Relaxed structures from a DFT study of an ordered monolayer of the alkyne C8H6 (Si-H* + R-C≡CH → Si-CH=CHR*, R = phenyl) on Si(110), with one H on each top Si atom

They can include metastable forms, forms that only their symmetry keeps from distorting, and reference structures, such as a clean host or a free molecule. Many lattices were held, and may come from another functional. Learned potentials proposed many of the starting structures, and made any amorphous part.

A slab (16 C, 20 H and 20 Si atoms), relaxed in rev-vdW-DF2 with the first 8 atoms held:
56
Lattice="7.6873 0 0 0 5.4358 0 0 0 36" pbc="T T F"
H 0 0.874 1
H 3.844 0.874 1
H 1.922 3.203 1
H 5.766 3.203 1
Si 0 0 2.214
Si 3.844 0 2.214
Si 1.922 4.077 2.214
Si 5.766 4.077 2.214
Si 0.002 1.354 4.145
Si 3.845 1.354 4.145
Si 1.923 2.72 4.138
Si 5.767 2.72 4.138
Si 0.004 0.002 6.08
Si 3.847 0.002 6.08
Si 1.926 4.074 6.065
Si 5.769 4.075 6.064
Si 0.005 1.356 8.015
Si 3.849 1.356 8.016
Si 1.928 2.717 7.987
Si 5.771 2.717 7.987
Si 1.937 4.097 9.887
Si 5.781 4.097 9.887
Si 0.025 0.014 9.958
Si 3.869 0.014 9.959
H 1.912 3.223 11.116
H 5.755 3.223 11.116
C 0.085 0.998 11.551
C 3.929 1 11.552
H 3.283 1.881 11.642
H 7.125 1.878 11.644
H 1.467 5.163 12.529
H 5.31 5.166 12.532
C 0.841 0.628 12.61
C 4.684 0.631 12.611
H 3.649 3.083 13.421
H 7.495 3.079 13.424
C 0.912 1.274 13.921
C 4.754 1.279 13.921
C 0.321 2.518 14.213
C 4.162 2.524 14.211
H 2.057 5.073 14.725
H 5.901 5.081 14.73
C 1.579 0.593 14.956
C 5.421 0.601 14.958
C 0.369 3.032 15.505
C 4.209 3.04 15.502
H 3.742 4.003 15.719
H 7.59 3.994 15.724
C 1.616 1.101 16.251
C 5.457 1.112 16.252
C 1.008 2.326 16.53
C 4.848 2.336 16.529
H 2.137 0.55 17.038
H 5.979 0.562 17.04
H 1.036 2.739 17.542
H 4.875 2.751 17.541

A slab (16 C, 20 H and 20 Si atoms), relaxed in rev-vdW-DF2 with the first 8 atoms held:
56
Lattice="-3.8437 5.4358 0 -3.8437 -5.4358 0 0 0 36" pbc="T T F"
H -3.844 -4.562 1
H -5.766 -2.233 1
H -1.922 -2.233 1
H -3.844 0.874 1
Si -5.766 -1.359 2.214
Si -1.922 -1.359 2.214
Si -3.844 0 2.214
Si 0 0 2.214
Si -3.844 -4.08 4.143
Si -1.923 -2.717 4.136
Si -3.845 1.356 4.143
Si -1.923 2.718 4.136
Si -3.843 -5.435 6.075
Si -5.765 -1.361 6.059
Si -1.921 -1.36 6.059
Si -3.844 0.001 6.076
Si -3.845 -4.079 8.009
Si -3.845 1.357 8.011
Si -5.766 2.715 7.98
Si -1.922 2.714 7.98
Si -5.76 -1.338 9.877
Si -1.916 -1.338 9.877
Si -7.672 0.01 9.949
Si -3.829 0.01 9.951
H -5.783 -2.21 11.107
H -1.937 -2.21 11.107
C -3.784 -4.456 11.551
H -4.431 -3.574 11.642
C -3.786 0.977 11.556
H -4.44 1.852 11.652
H -6.274 -0.311 12.541
H -2.417 -0.305 12.535
C -6.898 0.591 12.621
C -3.048 0.591 12.621
H -4.107 -2.406 13.447
H -4.103 3.025 13.46
C -3.019 -4.221 13.945
C -3.011 1.21 13.947
C -3.617 -2.98 14.24
C -3.61 2.448 14.25
H -1.886 -0.443 14.749
H -5.745 -0.438 14.757
C -6.227 0.516 14.987
C -2.37 0.508 14.985
C -3.604 -2.486 15.541
C -3.594 2.937 15.553
H -4.076 -1.528 15.761
H -4.067 3.894 15.778
C -6.223 1.006 16.29
C -2.364 0.992 16.29
C -2.994 -3.209 16.572
C -2.98 2.21 16.579
H -5.725 0.442 17.083
H -1.863 0.425 17.08
H -2.994 -2.812 17.591
H -2.978 2.602 17.6

A slab (16 C, 20 H and 20 Si atoms), relaxed in rev-vdW-DF2 with the first 8 atoms held:
56
Lattice="7.6873 0 0 0 5.4358 0 0 0 36" pbc="T T F"
H 0 0.874 1
H 3.844 0.874 1
H 1.922 3.203 1
H 5.766 3.203 1
Si 0 0 2.214
Si 3.844 0 2.214
Si 1.922 4.077 2.214
Si 5.766 4.077 2.214
Si 3.843 1.356 4.143
Si 1.918 2.72 4.134
Si 5.769 2.716 4.135
Si 0.001 1.35 4.155
Si 7.685 0.006 6.106
Si 1.918 4.073 6.058
Si 5.771 4.074 6.055
Si 3.847 5.428 6.069
Si 3.856 1.348 7.997
Si 1.932 2.69 7.958
Si 5.758 2.73 7.98
Si 7.674 1.369 8.054
Si 1.936 4.095 9.817
Si 3.85 0.012 9.937
Si 5.752 4.088 9.893
Si 0.013 5.421 9.979
H 5.671 3.181 11.091
H 1.92 3.276 11.079
C 3.783 1 11.52
H 3.061 1.825 11.549
C 0.256 0.564 11.746
H 7.426 2.612 11.84
C 0.11 1.74 12.388
H 0.606 5.148 12.354
C 4.509 0.748 12.631
H 5.209 5.337 12.641
H 3.339 3.205 13.106
C 0.354 1.972 13.815
H 7.003 3.867 13.789
C 4.446 1.504 13.886
C 3.793 2.748 13.991
H 1.464 0.146 14.188
C 7.55 3.148 14.409
C 1.037 1.05 14.631
H 5.576 0.015 14.964
C 5.045 0.967 15.04
C 3.712 3.403 15.215
H 3.196 4.363 15.281
C 0.02 3.383 15.774
C 1.192 1.283 15.993
H 7.306 4.297 16.217
C 4.954 1.619 16.268
C 4.284 2.84 16.36
H 1.736 0.561 16.607
C 0.682 2.45 16.572
H 5.427 1.181 17.151
H 4.215 3.361 17.319
H 0.811 2.634 17.642

A slab (16 C, 24 H and 30 Si atoms), relaxed in rev-vdW-DF2 with the first 12 atoms held:
70
Lattice="-7.6873 5.4358 0 -3.8437 -5.4358 0 0 0 36" pbc="T T F"
H -3.844 -4.562 1
H -5.766 -2.233 1
H -1.922 -2.233 1
H -7.687 0.874 1
H -3.844 0.874 1
H -5.766 3.203 1
Si -5.766 -1.359 2.214
Si -1.922 -1.359 2.214
Si -7.687 0 2.214
Si -3.844 0 2.214
Si 0 0 2.214
Si -5.766 4.077 2.214
Si -3.843 -4.08 4.137
Si -5.765 -2.716 4.134
Si -1.923 -2.715 4.139
Si -7.688 1.358 4.145
Si -3.842 1.356 4.138
Si -5.763 2.72 4.144
Si -5.766 -1.354 6.054
Si -1.922 -1.365 6.07
Si -7.685 0.006 6.08
Si -3.844 0.005 6.068
Si -5.763 4.074 6.075
Si -7.686 5.431 6.06
Si -3.849 -4.073 7.975
Si -5.761 -2.713 7.97
Si -7.674 1.344 8.03
Si -3.841 1.367 7.995
Si -9.601 2.704 7.994
Si -5.767 2.73 8.017
Si -5.739 -1.363 9.89
Si -1.94 -1.357 9.899
Si -9.642 -1.296 9.918
Si -3.836 0.016 9.922
Si -0.043 0.027 9.907
Si -7.671 -0.027 9.972
H -3.898 -4.511 11.12
H -5.661 -2.228 11.117
H -1.945 -2.219 11.132
H -5.859 3.315 11.175
C -3.723 1.133 11.418
H -4.23 2.103 11.354
C -7.489 0.956 11.549
H -6.48 1.353 11.722
H -9.456 0.822 12.329
C -2.966 0.882 12.51
C -8.437 1.208 12.478
H -2.447 -0.085 12.59
H -7.723 -1.955 12.897
H -6.109 2.273 13.529
C -2.692 1.803 13.615
C -7.056 -2.324 13.681
C -8.263 2.018 13.687
C -7.011 2.525 14.093
H -2.687 -3.485 14.164
C -9.394 2.335 14.464
C -5.665 -4.054 14.638
H -1.405 0.371 14.596
C -6.715 -1.474 14.729
H -7.118 -0.458 14.756
C -6.9 3.329 15.224
H -5.919 3.708 15.521
C -9.281 3.14 15.598
C -5.329 -3.205 15.692
C -5.85 -1.911 15.74
C -8.035 3.641 15.982
H -2.487 -2.049 16.177
H -4.654 -3.556 16.477
H -5.585 -1.239 16.561
H -7.946 4.268 16.872

A slab (16 C, 24 H and 30 Si atoms), relaxed in rev-vdW-DF2 with the first 12 atoms held:
70
Lattice="11.531 0 0 0 5.4358 0 0 0 36" pbc="T T F"
H 0 0.874 1
H 3.844 0.874 1
H 7.687 0.874 1
H 1.922 3.203 1
H 5.766 3.203 1
H 9.609 3.203 1
Si 0 0 2.214
Si 3.844 0 2.214
Si 7.687 0 2.214
Si 1.922 4.077 2.214
Si 5.766 4.077 2.214
Si 9.609 4.077 2.214
Si -0.001 1.359 4.135
Si 3.848 1.355 4.144
Si 7.683 1.355 4.145
Si 1.925 2.718 4.138
Si 5.765 2.723 4.143
Si 9.605 2.718 4.137
Si 3.848 0.003 6.079
Si 7.682 0.005 6.08
Si 1.927 4.08 6.059
Si 5.767 4.068 6.08
Si 9.6 4.077 6.06
Si 11.529 5.432 6.054
Si 7.692 1.337 8.033
Si 3.839 1.355 8.017
Si 11.526 1.376 7.957
Si 1.92 2.723 7.982
Si 5.771 2.707 8.012
Si 9.602 2.721 7.983
Si 11.527 0.043 9.878
Si 1.895 4.116 9.879
Si 5.765 4.092 9.918
Si 9.643 4.08 9.901
Si 3.843 5.429 9.95
Si 7.713 5.415 9.984
H 0.031 0.933 11.096
H 9.74 3.211 11.123
H 1.809 3.277 11.128
H 5.718 3.235 11.156
C 3.814 1.01 11.515
C 7.84 1.062 11.506
H 3.094 1.835 11.557
H 7.161 1.92 11.579
H 9.484 0.05 12.371
C 8.801 0.907 12.445
C 4.611 0.793 12.586
H 5.327 5.395 12.564
H 3.202 3.094 13.225
H 7.405 3.141 13.322
C 9.111 1.813 13.552
C 4.653 1.585 13.817
C 8.325 2.936 13.879
H 10.906 0.717 14.043
C 3.877 2.747 14.012
C 10.287 1.584 14.293
H 6.134 0.291 14.701
C 5.522 1.185 14.849
C 8.703 3.788 14.912
C 3.967 3.468 15.199
H 8.088 4.658 15.152
C 10.671 2.445 15.32
H 3.366 4.372 15.328
C 9.876 3.549 15.636
H 0.063 2.254 15.874
C 5.613 1.909 16.037
C 4.834 3.053 16.217
H 10.17 4.229 16.439
H 6.304 1.585 16.819
H 4.907 3.629 17.142

A slab (16 C, 24 H and 30 Si atoms), relaxed in rev-vdW-DF2 with the first 12 atoms held:
70
Lattice="-7.6873 5.4358 0 -3.8437 -5.4358 0 0 0 36" pbc="T T F"
H -3.844 -4.562 1
H -5.766 -2.233 1
H -1.922 -2.233 1
H -7.687 0.874 1
H -3.844 0.874 1
H -5.766 3.203 1
Si -5.766 -1.359 2.214
Si -1.922 -1.359 2.214
Si -7.687 0 2.214
Si -3.844 0 2.214
Si 0 0 2.214
Si -5.766 4.077 2.214
Si -3.845 -4.077 4.136
Si -5.764 -2.711 4.143
Si -1.922 -2.716 4.137
Si -7.692 1.352 4.145
Si -3.841 1.358 4.142
Si -5.769 2.715 4.136
Si -3.846 -5.43 6.065
Si -1.919 -1.361 6.064
Si -5.762 -1.349 6.069
Si -7.697 -0.01 6.074
Si -3.837 0.01 6.077
Si -5.777 4.066 6.065
Si -3.854 -4.062 7.986
Si -5.763 -2.682 8.009
Si -7.699 1.321 8.021
Si -3.835 1.377 8.004
Si -9.603 2.709 7.987
Si -5.787 2.692 7.982
Si -3.841 -5.425 9.9
Si -5.725 -1.318 9.943
Si -1.924 -1.334 9.881
Si -3.812 0.044 9.947
Si -5.789 4.07 9.879
Si -7.698 -0.043 9.968
H -3.813 -4.54 11.123
H -1.952 -2.182 11.125
H -5.856 3.231 11.126
H -5.641 -2.191 11.163
C -7.955 0.947 11.527
C -3.632 1.125 11.468
H -4.22 2.051 11.506
H -8.936 1.438 11.591
H -2.135 -0.036 12.414
C -2.728 0.889 12.446
H -6.111 0.629 12.521
C -7.104 1.099 12.564
H -7.675 -2.097 13.157
H -9.463 2.288 13.424
C -6.213 -3.659 13.554
C -6.852 -2.426 13.797
C -7.349 1.901 13.767
C -8.602 2.473 14.072
H -0.785 0.458 14.207
C -5.143 -4.03 14.391
H -5.306 1.687 14.435
C -6.279 2.137 14.65
C -6.448 -1.611 14.851
H -6.96 -0.663 15.028
C -8.761 3.27 15.202
C -4.732 -3.21 15.441
H -2.051 -1.726 15.416
C -5.385 -1.997 15.677
C -6.437 2.941 15.778
H -3.897 -3.52 16.074
C -7.68 3.515 16.057
H -5.585 3.121 16.438
H -5.07 -1.351 16.499
H -7.811 4.146 16.938
